Task: estimate the r²SCAN on HSE06 geometries result for a Ru dopant on a Zn site (Ru_Zn) in ZnO (charge +3, spin 1/2, about Cs symmetry, nucleus: Ru with 5 O at 1.77 to 2.08 Å, part of the defect and with the most spin) (remark: transition-metal guests' couplings missed their lab check; the orbital term is left out, and may be large).
Answer: A_iso(¹⁰¹Ru) 66.1 MHz and b(¹⁰¹Ru) [A∥ = a + 2b] 29.4 MHz

Q: What does r²SCAN on HSE06 geometries give for a Ru dopant on an In site (Ru_In) in bixbyite In2O3 (Ia-3, No. 206) (charge +2, spin 3/2, on the In site with 6 O at a mean 2.18 Å, about S6 symmetry, nucleus: Ru with 6 O at 1.96 to 1.97 Å, part of the defect and with the most spin) (remark: transition-metal guests' couplings missed their lab check; the orbital term is left out, and may be large)?
A: The A_iso(¹⁰¹Ru) is 61.3 MHz and the b(¹⁰¹Ru) [A∥ = a + 2b] is -1.07 MHz.

Q: What does r²SCAN on HSE06 geometries give for a Ru dopant on a Hf site (Ru_Hf) in monoclinic HfO2 (P2_1/c, No. 14) (charge +1, spin 3/2, about C1 symmetry, nucleus: Ru with 6 O at 1.87 to 2.06 Å, part of the defect and with the most spin) (remark: transition-metal guests' couplings missed their lab check; the orbital term is left out, and may be large)?
A: The A_iso(¹⁰¹Ru) is 64.4 MHz and the b(¹⁰¹Ru) [A∥ = a + 2b] is -1.98 MHz.

Task: estimate the PBEsol on HSE06 geometries result for Ru in an interstitial position (Ru_i) in Si (charge -1, spin 1/2, about D2d symmetry, nucleus: Ru with 10 Si at 2.44 to 2.73 Å, part of the defect and with the most spin) (remark: transition-metal guests' couplings missed their lab check; the orbital term is left out, and may be large).
Answer: A_iso(¹⁰¹Ru) 22.7 MHz and b(¹⁰¹Ru) [A∥ = a + 2b] 10.1 MHz